Simulation summary

orthorhombic Ga2ZnAs2 (Pmn21, No. 31) by r2SCAN+rVV10 -> crystal density 5.62 g/cm3, energy relative to competing phases 32 meV per atom, cohesive energy per atom 3.09 eV per atom, D(E_F) 0.07 per eV per atom
monoclinic MoAlO4F (C2/c, No. 15) by HSE06 hybrid DFT -> calculated band gap 5.35 eV
triclinic W2SnZrN6 (P1, No. 1) by r2SCAN+rVV10 -> crystal density 7.30 g/cm3, energy relative to competing phases 60 meV per atom, cohesive energy per atom 6.20 eV per atom, D(E_F) 0.06 per eV per atom
monoclinic Nb2S3 (P21/m, No. 11) by r2SCAN meta-GGA -> shear modulus 49 GPa, Young's modulus 124 GPa